Within PBEsol, Os/Pd(111) (single adatom) (remark: functionals disagree on its spin) is found to have a nearest-neighbor Pd distance at the saddle point of the minimum-barrier hop of 2.37 Å, a transition-state height above the clean surface's topmost atom, for the lowest-barrier hop of 1.66 Å, a Bader charge at the transition state of the lowest-barrier hop of 0.24 e and an adatom spin moment magnitude (Hirshfeld) at the lowest-barrier hopping saddle point of 2.53 μ_B.